| Crystal | Symmetry | Case | Functional | Result |
|---|---|---|---|---|
| Ag2CdGeTe4 | I-4 | - | r2SCAN+rVV10 | enthalpy of formation -0.17 eV atom⁻¹ |
| K₂[B(OH)₃](C₄H₂O₄) | P2₁2₁2₁, no. 19 | (001) face | r2SCAN meta-GGA | ionisation energy 6.09 eV |
| Ta₄C₃ | Cmmm, no. 65 | NSP calculation | r2SCAN meta-GGA | mean atomic volume 12.3 A^3/atom |
| BeP | P4₂/mnm, no. 136 | - | r2SCAN+rVV10 | ρ 2.32 g/cm^3; cohesive energy 4.06 eV atom⁻¹ |